Q: What does r²SCAN give for a Ga atom (with a share of the trapped electrons; neighbours O at 1.93, 1.94 and 1.96 Å; nearest metal Ga at 2.58 Å; 3.93 Å from the defect) at interstitial H (charge -1; as a hydroxyl; nearest metals Ga at 2.5 Å, Zn at 2.5 Å, Zn at 2.5 Å, Ga at 3.0 Å and Ga at 3.0 Å) in amorphous Ga-Zn mixed oxide with a molar Ga-to-Zn ratio of 2:1 (remark: a learned potential made the glass; metals trap two of the electrons; includes a lasting rearrangement of the glass)?
A: The sphere-projected s population difference for the same atom (defective minus defect-free) is 0.13.

Q: What does r²SCAN give for a Ga atom (with a share of the trapped electrons; neighbours O at 1.89, 1.95 and 1.98 Å; nearest metal Ga at 2.59 Å; 1.41 Å from the defect) at an O vacancy (charge 0; the missing O was bonded to 3 Ga; nearest metals Ga at 1.4 Å, Ga at 1.6 Å, Ga at 2.8 Å, Ga at 3.2 Å and Ga at 3.4 Å) in amorphous In-Ga mixed oxide with a molar In-to-Ga ratio of 1:5 (remark: a learned potential made the glass)?
A: The sphere-projected s population difference for the same atom (defective minus defect-free) is 0.14.

Q: What does r²SCAN give for a Zn atom (with a share of the trapped electrons; neighbours O at 1.95, 1.98 and 2.05 Å; nearest metal In at 2.64 Å; 1.61 Å from the defect) at an O vacancy (charge 0; the missing O was bonded to 3 In and 1 Zn; nearest metals Zn at 1.6 Å, In at 2.0 Å, In at 2.0 Å, In at 2.9 Å and In at 3.1 Å) in amorphous In-Zn oxide (In:Zn = 1:1) (remark: a learned potential made the glass)?
A: The sphere-projected s population difference for the same atom (defective minus defect-free) is 0.06.